Simulation summary

| Compound | Symmetry | Functional | Remark | Highest Γ-point phonon frequency [cm-1] |
|---|---|---|---|---|
| Ba₂Cu₂CrF₁₂ | #2 | PBEsol+U | without LO-TO splitting | 621 |
| Na4PuO4(OH)3·2H2O | P-1 | DFT (r2SCAN) | without LO-TO splitting | 3746 |
| La₂HfO₅ | #62 | DFT (r2SCAN) | without LO-TO splitting | 737 |
| BaCa₂(CO₃)₂F₂ | #63 | DFT (r2SCAN) | without LO-TO splitting | 1582 |
| MgHgZn₂Se₄ | #121 | r2SCAN+rVV10 | without LO-TO splitting | 314 |
| La₄SbTe₂Se | #10 | r2SCAN+rVV10 | without LO-TO splitting | 165 |
| CdGa4As4Se | R3m | DFT (r2SCAN) | without LO-TO splitting | 272 |
| Ca2IrO4 | Cmmm | DFT (r2SCAN) | has imaginary modes; without LO-TO splitting | 575 |
| Ag₂Ga₂TeSe₃ | #5 | r2SCAN+rVV10 | without LO-TO splitting | 240 |
| GeVMoO₆ | #7 | r2SCAN+U | without LO-TO splitting | 790 |
| tetragonal thallium indium ditelluride | #140 | r2SCAN+rVV10 | without LO-TO splitting | 189 |
| Zr5CuBi3 | P63/mcm | DFT (r2SCAN) | without LO-TO splitting | 245 |
| Ag₂ZnScF₇ | #44 | DFT (r2SCAN) | has imaginary modes; without LO-TO splitting | 552 |
| FeSb₂F₁₂ | #2 | r2SCAN+U+rVV10 | without LO-TO splitting | 704 |
| YZnSn₂ | #129 | DFT (r2SCAN) | without LO-TO splitting | 182 |
| potassium tetrafluoroferrate(III) (KFeF₄) | #63 | r2SCAN+U | without LO-TO splitting | 557 |